ordered CdS0.8Te0.2 [R3m, No. 160] by r2SCAN => volume 27 Å³/atom
Ta2Sn2O7 [C2/m, No. 12] by HSE06 => calculated band gap 2.7 eV
GaFe [P6/mmm, No. 191] by r2SCAN => density of states within about 0.2 eV of the Fermi level 0.449 states/eV per atom, spin polarisation near the Fermi level -35.54 %, largest spin moment on one atom 2.252 μB
SnHgAg2S3Se [Cm, No. 8], -2% strain applied along the [010] axis by PBE0-1/3 => calculated smallest direct gap 2.010 eV
wurtzite AlN [P63mc], +3% shear strain between [1-100] and [11-20] by PBEsol+D3(BJ) => energy relative to the unstrained cell 3.398 meV/atom, shear stress 3.486 GPa
IrNaTe2 [P63/mmc, No. 194], biaxially strained by +0.75% in the (0001) plane by PBEsol => volume 26 Å³/atom
NbWVC3 [Imm2, No. 44] by OFR2 => density of states within about 0.2 eV of the Fermi level 0.519 states/eV per atom
PbSi3CGe3 [Pmm2], +1.2% biaxial strain in the (100) plane by PBEsol (remark: without LO-TO splitting) => highest zone-center phonon 727 cm-1
ZnSm2Y [P4mm] by PET-OMat-S (machine-learned potential) => shear modulus (Hill average) 23.41 GPa, Young's modulus (Hill average) 58.84 GPa, elastic constant C11 67.59 GPa, elastic constant C12 26.24 GPa, elastic constant C13 30.38 GPa, elastic constant C33 54.70 GPa
MoRu2Ni2 [I4mm], +1.5% shear strain between [001] and [110] by HSE06 => calculated band gap 0.0 eV
LiRbSO4 [F-43m, No. 216] by PBEsol => bulk modulus 43 GPa
AgZn2I5 [P1] by PBEsol (remark: doubtful: it relaxed to a cell whose proportions differ from the given one's by over 8%) => bulk modulus 8 GPa